r2SCAN+rVV10 predicts that a bilayer of SnSSe (S-Sn-Se from the bottom) with its upper layer shifted 1/6 of the cell's long diagonal from AbC CbA stacking (sites lettered from the bottom, anions in capitals, AbC AcB is at 1/3) (remark: not checked against measurements) has a total energy minus that of the AbC AcB-stacked structure of 49.64 meV per unit cell, an interlayer separation measured between the facing planes of atoms of 3.536 Å and a dipole potential step (upper vacuum relative to lower vacuum) of 594.7 mV.

PBEsol on r2SCAN geometries gives Ir interstitial in a-La2Hf2O7 (εF = Eg/2, referenced to the VBM) (remark: not checked against measurements; a learned potential made the glass) a charge state with the lowest formation energy of 1 e.

rev-vdW-DF2 predicts that SiHCl3* dissociation to SiHCl2* + Cl* on the (111) face of Si-terminated C54 TiSi2 carrying 10.3 Cl per nm² (supercell area of 1.36 nm²) (remark: this method missed its lab check on clean surfaces' barriers; the layer has a lower arrangement that the search missed; the surface itself rearranges; counts from the reactant's rearranged layer; the top may be too high, as its layer is in a higher form than the reactant's; may include a further rebuilding of the surface) has a transition-state energy relative to the gas-phase reactant of 1.86 eV.

LC-ωPBE-D3(BJ)/SMD//B3LYP-D4 predicts that the scission of the Si–O bond in the borosilicate glass model cluster Si(OH)3-OB(OH)2 by aqueous H2F3⁻ (plus 3 explicit H2O, etchant conc. 1 M, proceeding associatively) (remark: this method missed its lab check; the change with temperature is unreliable) has a log10 of the pseudo-first-order Eyring rate constant per bond in s⁻¹ at 80 °C and 1 mol/L etchant of 4.7.

RPBE on r2SCAN geometries predicts that beryllium diffusion via vacancies in NbC (space group Fm-3m, cubic) (substituting for Nb, as a complex with a vacant Nb site) (remark: not checked against measurements; the ideal crystal is unstable in this method; activation energies built on it missed their lab check) has a migration energy for three-dimensional diffusion of 2.94 eV and an energy of the highest solute–vacancy exchange transition state above the lowest-energy solute–vacancy pair of 1.80 eV.

r2SCAN+rVV10//rev-vdW-DF2 predicts that H adatom on Cl-precovered (6.3 per nm²), Si-terminated PtSi(011) (axes b < a < c) (supercell area of 1.58 nm²) (remark: the same calculation in rev-vdW-DF2 missed its lab check on clean surfaces; the surface itself rearranges) has a formation energy relative to H2(g) of -0.10 eV and a shift in adsorption energy vs. the clean surface (positive if weaker) of 0.72 eV.

r2SCAN ΔSCF gives a pair made of a zirconium substitutional on aluminum and a nitrogen substitutional on oxygen in alpha-Al2O3 (charge 0, atom: Al with 1 N at 1.84 Å and 5 O at 1.86 to 2.01 Å, 1.8 Å from the defect) (remark: such values missed their lab check, which had only other elements) a ΔBE(Al 2p) vs. defect-free bulk of -0.56 eV, an Al 2p initial-state CLS vs. defect-free bulk of -0.41 eV and a final-state contribution to the Al 2p core-level shift relative to the perfect crystal of -0.15 eV.

harmonic transition-state theory on RPBE//rev-vdW-DF2 predicts that the reaction HfNI3* + H* → HfNI2* + HI* on Hf/N-terminated HfN(100) (remark: freeing the products takes more than this barrier; a much lower path may exist; the path's real top is probably higher; only an estimate, as no saddle converged; a reactant or product has no intact minimum) has a 200 °C forward rate constant per site at unit coverages, log10(k/s⁻¹) of -14.8, a 300 °C forward rate constant per site at unit coverages, log10(k/s⁻¹) of -10.0 and a 400 °C forward rate constant per site at unit coverages, log10(k/s⁻¹) of -6.6.

harmonic transition-state theory on r2SCAN+rVV10//rev-vdW-DF2 gives the reaction SiH(CH3)3* → Si(CH3)3* + H* on Ir(111) precovered with 7.8 CH3 per nm² (1.03 nm² cell) (remark: the same calculation in rev-vdW-DF2 missed its lab check on clean surfaces' barriers; the barrier may be too high, as the path starts above the reactants' lowest state; the layer rearranges into a higher form than its reference, and a lower one may exist; may be too fast, as any rise to the separated fragments isn't counted) a decadic logarithm of the forward rate coefficient in s⁻¹ at 200 °C of -3.2, a decadic logarithm of the forward rate coefficient in s⁻¹ at 300 °C of -1.0, a decadic logarithm of the forward rate coefficient in s⁻¹ at 400 °C of 0.5 and a log10 γ (reaction probability per gas-phase collision with the surface, no blocking by the layer, 300 °C) of -13.6.

PBEsol on HSE06 geometries predicts that a pair made of an yttrium substitutional on zirconium and an yttrium substitutional on hafnium in HfZrO4 (space group Pc, monoclinic) (polar orthorhombic phase, Hf and Zr in alternate (001) planes, charge -1, spin 1/2, about C1 symmetry, nucleus: Y with 8 O at 2.15 to 2.98 Å, part of the defect, 2.38 Å from the atom with the most spin) (remark: this charge is never the stable one; the isotropic part lacks core polarization) has a ⁸⁹Y Fermi contact coupling a_iso of 0.77 MHz and an anisotropic ⁸⁹Y hyperfine parameter b (A∥ = a + 2b) of -0.59 MHz.

ωB97X-D3(BJ) predicts that gaseous MoCl2I2 has a μ of 0.53 D.

r2SCAN+rVV10 predicts that the reaction O-InCl2* + Sb(SiMe3)3 → O-InCl(Sb(SiMe3)2)* + SiMe3Cl (ligand swap with a co-reactant; following O-H* + InCl3 → O-InCl2* + HCl; the grafted In is bonded to one O and one OH of the surface) on low-cristobalite SiO2(101) with 4.9 single silanol groups per square nanometre (1.63 nm² supercell) has a product-state bond length of the newly formed In–Sb bond of 2.72 Å.